{"formula": "MoNb2AlC2", "sg": "P3m1", "xc": "DFT-r2SCAN", "E_form [eV per atom]": -0.46}